Calculated properties

| Crystal | Space group | Functional | Adsorption energy of O by RPBE [eV] |
|---|---|---|---|
| monoclinic Nb₂Ni₇ | C2/m, no. 12 | RPBE | -1.526 |